Simulation summary

Ag2HgSiSe3S (space group Cm, monoclinic) by HSE06 hybrid DFT => volume per atom 25.1 Å³ per atom
CrW12Mo11O48 (space group Cmmm) by r2SCAN+U => volume per atom 11.7 Å³ per atom